Calculated properties

Compound  Space group  System  Theory  Result
ZnAs2 (zinc diarsenide)  P21/c, No. 14  -  HSE06 with spin-orbit coupling where it matters, at 300 K  hole density-of-states effective mass (HSE06) 0.87 mₑ
Zn8ScTi7F48  R-3  (01-12) surface  r2SCAN  surface energy σ 0.3 J m⁻²